Computed values

r²SCAN, of the electrons alone run on Li5NBr2 (space group Immm, orthorhombic) finished: refractive index = 1.857, birefringence = 0.027